DFT results

* Sc4RuRh (space group I422), at 4 GPa: HSE06 V/N 19.2 Å^3/atom
* Rb2CrCl2Br2 (space group I4/mmm): PBEsol+DMFT maximum dynamically screened moment of a d shell in the paramagnetic state 3.935 Bohr magnetons, maximum short-time (τ = 0) d-shell moment 3.998 Bohr magnetons
* C16H28CuN2O2 (space group C2/c), -2.25% biaxial strain in the (100) plane, other dimensions held: HSE06+D3 largest single-site spin moment (m_max) 0.692 Bohr magnetons
* BaPbHgO2Br2 (space group Cm): TPSS me* 0.75 m_0